Computed values

amorphous HfO₂ with 6.7 OH/nm², inhibitor layer of p-toluidine (bound by toluidine + OH* → C7H8N* + H2O), 1.19 nm² periodic slab model by optB88-vdW//r2SCAN+rVV10 (remark: r2SCAN+rVV10 missed its lab check on layers' densities and losses; one patch of a glass that a learned potential made) → coverage-dependent reaction energy per added molecule (0 to 0.8 molecules per nm²) 0.21 eV
pristine (100) surface of TiN, inhibitor layer of CF3C2H4SH (bound by CF3C2H4SH → C3H4SF3* + ½ H2), 1.78 nm² periodic slab model by rev-vdW-DF2//r2SCAN+rVV10 (remark: r2SCAN+rVV10 missed its lab check on layers' densities and losses) → coverage-dependent reaction energy per added molecule (0 to 0.6 molecules per nm²) -1.35 eV